- RbBa2CeBr8 (space group P2/m): r2SCAN+U distance to the convex hull 80 meV per atom, ρ_calc 3.68 g/cc